Simulation summary

| formula | symmetry | system | method | remark | segregation energy at the site closest to the fault plane (negative = bound) [eV] | segregation energy at the lowest-energy site near the fault (negative = bound) [eV] |
|---|---|---|---|---|---|---|
| Ti | P63/mmc | Se_Ti at the unstable stacking fault along the 1/3[-12-10] slip path on (10-10) | PBEsol on r2SCAN geometries | not checked against measurements | 0.225 | -0.477 |